Simulation summary

crystal  symmetry  case  method  migration barrier for Mg by vacancies in all three directions [eV]
AsMg<sub>3</sub>Sb  #156  ion: Mg, by: vacancy, directions: 3  r2SCAN (on a learned potential's structures, which DFT didn't relax again where its forces were small, with any size correction from that potential's own relaxations)  0.68